{"formula": "orthorhombic Rh5PtAl6", "sg": "Cmmm, no. 65", "xc": "optB86b-vdW", "electronic density of states near the Fermi level (within about 0.4 eV) [states/eV per atom]": 0.327}